1. CsTbS2 (R-3m), at 600 K: r2SCAN+rVV10 upper cut-off frequency enclosing 50% of the integrated spectral thermal conductivity κ(ω) for 100 nm grains 56 1/cm, upper cut-off frequency enclosing 90% of the integrated spectral thermal conductivity κ(ω) for 100 nm grains 114 1/cm
2. lanthanum calcium borate (CaLa2B10O19) (C2), T/K = 600: r2SCAN meta-GGA upper cut-off frequency enclosing 50% of the integrated spectral thermal conductivity κ(ω) for 100 nm grains 77 1/cm, upper cut-off frequency enclosing 90% of the integrated spectral thermal conductivity κ(ω) for 100 nm grains 561 1/cm
3. AcPaS4 (P4/mmm), T/K = 600: r2SCAN+rVV10 upper cut-off frequency enclosing 50% of the integrated spectral thermal conductivity κ(ω) for 100 nm grains 59 1/cm, upper cut-off frequency enclosing 90% of the integrated spectral thermal conductivity κ(ω) for 100 nm grains 211 1/cm
4. AgBiO2 (P2_1/m), T/K = 600: r2SCAN+rVV10 upper cut-off frequency enclosing 50% of the integrated spectral thermal conductivity κ(ω) for 100 nm grains 43 1/cm, upper cut-off frequency enclosing 90% of the integrated spectral thermal conductivity κ(ω) for 100 nm grains 265 1/cm
5. FePO4·H2O (C2/c), at 600 K: r2SCAN+U upper cut-off frequency enclosing 50% of the integrated spectral thermal conductivity κ(ω) for 100 nm grains 88 1/cm, upper cut-off frequency enclosing 90% of the integrated spectral thermal conductivity κ(ω) for 100 nm grains 322 1/cm
6. Li8PuO6 (R-3), T/K = 300: r2SCAN meta-GGA upper cut-off frequency enclosing 50% of the integrated spectral thermal conductivity κ(ω) for 100 nm grains 67 1/cm, upper cut-off frequency enclosing 90% of the integrated spectral thermal conductivity κ(ω) for 100 nm grains 223 1/cm
7. AgTaWO6 (R3), T/K = 300: r2SCAN meta-GGA upper cut-off frequency enclosing 50% of the integrated spectral thermal conductivity κ(ω) for 100 nm grains 111 1/cm, upper cut-off frequency enclosing 90% of the integrated spectral thermal conductivity κ(ω) for 100 nm grains 329 1/cm
8. AgFeCr4Se8 (F-43m), T/K = 600: r2SCAN meta-GGA upper cut-off frequency enclosing 50% of the integrated spectral thermal conductivity κ(ω) for 100 nm grains 44 1/cm, upper cut-off frequency enclosing 90% of the integrated spectral thermal conductivity κ(ω) for 100 nm grains 122 1/cm
9. plumbic oxide (PbO2) (Pnma), T/K = 300: r2SCAN meta-GGA upper cut-off frequency enclosing 50% of the integrated spectral thermal conductivity κ(ω) for 100 nm grains 71 1/cm, upper cut-off frequency enclosing 90% of the integrated spectral thermal conductivity κ(ω) for 100 nm grains 331 1/cm
10. Ba2Ho(BO3)2Cl (P2_1/m), T/K = 300: r2SCAN meta-GGA upper cut-off frequency enclosing 50% of the integrated spectral thermal conductivity κ(ω) for 100 nm grains 49 1/cm, upper cut-off frequency enclosing 90% of the integrated spectral thermal conductivity κ(ω) for 100 nm grains 238 1/cm
11. BaZnAsF (P4/nmm), T/K = 300: r2SCAN meta-GGA upper cut-off frequency enclosing 50% of the integrated spectral thermal conductivity κ(ω) for 100 nm grains 62 1/cm, upper cut-off frequency enclosing 90% of the integrated spectral thermal conductivity κ(ω) for 100 nm grains 164 1/cm
12. CaAl12O19 (P63mc), at 600 K: r2SCAN meta-GGA upper cut-off frequency enclosing 50% of the integrated spectral thermal conductivity κ(ω) for 100 nm grains 255 1/cm, upper cut-off frequency enclosing 90% of the integrated spectral thermal conductivity κ(ω) for 100 nm grains 563 1/cm
13. ordered Ba0.25Ca0.75F2 (Pm-3m), T/K = 300: r2SCAN meta-GGA upper cut-off frequency enclosing 50% of the integrated spectral thermal conductivity κ(ω) for 100 nm grains 73 1/cm, upper cut-off frequency enclosing 90% of the integrated spectral thermal conductivity κ(ω) for 100 nm grains 216 1/cm
14. LuV2O6 (P-1), T/K = 600: r2SCAN+U upper cut-off frequency enclosing 50% of the integrated spectral thermal conductivity κ(ω) for 100 nm grains 66 1/cm, upper cut-off frequency enclosing 90% of the integrated spectral thermal conductivity κ(ω) for 100 nm grains 484 1/cm
15. In3SnO6 (R-3), T/K = 600: r2SCAN meta-GGA upper cut-off frequency enclosing 50% of the integrated spectral thermal conductivity κ(ω) for 100 nm grains 57 1/cm, upper cut-off frequency enclosing 90% of the integrated spectral thermal conductivity κ(ω) for 100 nm grains 151 1/cm
16. CrGeWO6 (P4_2nm), T/K = 600: r2SCAN+U upper cut-off frequency enclosing 50% of the integrated spectral thermal conductivity κ(ω) for 100 nm grains 102 1/cm, upper cut-off frequency enclosing 90% of the integrated spectral thermal conductivity κ(ω) for 100 nm grains 299 1/cm
17. BaSr2Bi2 (P-3m1), T/K = 300: r2SCAN+rVV10 upper cut-off frequency enclosing 50% of the integrated spectral thermal conductivity κ(ω) for 100 nm grains 35 1/cm, upper cut-off frequency enclosing 90% of the integrated spectral thermal conductivity κ(ω) for 100 nm grains 63 1/cm
18. BaFe2(P2O7)2 (P-1), T/K = 300: r2SCAN+U upper cut-off frequency enclosing 50% of the integrated spectral thermal conductivity κ(ω) for 100 nm grains 85 1/cm, upper cut-off frequency enclosing 90% of the integrated spectral thermal conductivity κ(ω) for 100 nm grains 262 1/cm
19. wurtzite-stannite CZGeS, T/K = 600: r2SCAN meta-GGA upper cut-off frequency enclosing 50% of the integrated spectral thermal conductivity κ(ω) for 100 nm grains 50 1/cm, upper cut-off frequency enclosing 90% of the integrated spectral thermal conductivity κ(ω) for 100 nm grains 96 1/cm
20. Mg2ZnF6 (Pnnm), T/K = 300: r2SCAN meta-GGA upper cut-off frequency enclosing 50% of the integrated spectral thermal conductivity κ(ω) for 100 nm grains 88 1/cm, upper cut-off frequency enclosing 90% of the integrated spectral thermal conductivity κ(ω) for 100 nm grains 251 1/cm
21. CeTi2O6 (C2/c), T/K = 300: r2SCAN meta-GGA upper cut-off frequency enclosing 50% of the integrated spectral thermal conductivity κ(ω) for 100 nm grains 75 1/cm, upper cut-off frequency enclosing 90% of the integrated spectral thermal conductivity κ(ω) for 100 nm grains 310 1/cm
22. MgMn3O7 (R-3), T/K = 600: r2SCAN+U upper cut-off frequency enclosing 50% of the integrated spectral thermal conductivity κ(ω) for 100 nm grains 93 1/cm, upper cut-off frequency enclosing 90% of the integrated spectral thermal conductivity κ(ω) for 100 nm grains 245 1/cm
23. LaAuO3 (P2_1/m), T/K = 600: r2SCAN meta-GGA upper cut-off frequency enclosing 50% of the integrated spectral thermal conductivity κ(ω) for 100 nm grains 65 1/cm, upper cut-off frequency enclosing 90% of the integrated spectral thermal conductivity κ(ω) for 100 nm grains 251 1/cm
24. Sr2NiRhO6 (I4/m), T/K = 300: r2SCAN+U upper cut-off frequency enclosing 50% of the integrated spectral thermal conductivity κ(ω) for 100 nm grains 98 1/cm, upper cut-off frequency enclosing 90% of the integrated spectral thermal conductivity κ(ω) for 100 nm grains 379 1/cm